- non-crystalline In–Ga–Zn oxide with [In]:[Ga]:[Zn] = 3:1:1, metal with a share of the trapped electrons at interstitial H (charge -1; with two electrons trapped on metals): HSE06 ΔSCF on r²SCAN geometries (remark: not checked against measurements; a learned potential made the glass; most sites may ionize in a larger cell; most sites include a lasting rearrangement of the glass; most sites are probably less stable than at charge +1) In 3d binding energy shift scatter (1σ, 17 sites where the selected atom is In) 0.30 eV
- a-InGaZnO$_4$ at a low density of 5.24 g/cm³, metal atom (of those within 4 Å) whose 1s level changes most at interstitial H (charge +1): HSE06 ΔSCF on r²SCAN geometries (remark: not checked against measurements; a learned potential made the glass; some sites include a lasting rearrangement of the glass) In 3d binding energy shift scatter (1σ, 6 sites where the selected atom is In) 0.29 eV, Zn 2p binding energy shift scatter (1σ, 14 sites where the selected atom is Zn) 0.31 eV
- non-crystalline In–Ga–Zn oxide with [In]:[Ga]:[Zn] = 10:1:1, nearest metal to an H on metal at an O vacancy holding two H (charge +2): HSE06 ΔSCF on r²SCAN geometries (remark: not checked against measurements; a learned potential made the glass) In 3d binding energy shift scatter (1σ, 4 sites where the selected atom is In) 0.24 eV
- non-crystalline In–Ga–Zn oxide with [In]:[Ga]:[Zn] = 4:1:1, metal with a share of the trapped electrons at interstitial H (charge -1; with two electrons trapped on metals): LAK ΔSCF on r²SCAN geometries (remark: not checked against measurements; a learned potential made the glass; some sites may ionize in a larger cell; some sites aren't minima in HSE06; most sites include a lasting rearrangement of the glass; most sites are probably less stable than at charge +1) In 3d binding energy shift scatter (1σ, 23 sites where the selected atom is In) 0.22 eV
- a-In$_2$O$_3$, metal with a share of the trapped electrons at interstitial H (charge -1; with two electrons trapped on metals): r²SCAN ΔSCF (remark: not checked against measurements; a learned potential made the glass; most sites may ionize in a larger cell; some sites aren't minima in HSE06; most sites include a lasting rearrangement of the glass; most sites are probably less stable than at charge +1) In 3d binding energy shift scatter (1σ, 29 sites where the selected atom is In) 0.21 eV
- non-crystalline In–Ga–Zn oxide with [In]:[Ga]:[Zn] = 2:3:1, metal with a share of the trapped electrons at an O vacancy holding one H (charge -1; with two electrons trapped on metals): LAK ΔSCF on r²SCAN geometries (remark: not checked against measurements; a learned potential made the glass; most sites may ionize in a larger cell; some sites include a lasting rearrangement of the glass; most sites are probably less stable than at charge +1) In 3d binding energy shift scatter (1σ, 5 sites where the selected atom is In) 0.37 eV
- non-crystalline In–Ga–Zn oxide with [In]:[Ga]:[Zn] = 4:2:3, metal atom (of those within 4 Å) whose 1s level changes most at an O vacancy (charge +2): HSE06 ΔSCF on r²SCAN geometries (remark: not checked against measurements; a learned potential made the glass; some sites include a lasting rearrangement of the glass) In 3d binding energy shift scatter (1σ, 8 sites where the selected atom is In) 0.14 eV
- indium zinc oxide (amorphous, 5 In per 1 Zn), metal atom (of those within 4 Å) whose 1s level changes most at interstitial H (charge +1): HSE06 ΔSCF on r²SCAN geometries (remark: not checked against measurements; a learned potential made the glass) In 3d binding energy shift scatter (1σ, 5 sites where the selected atom is In) 0.07 eV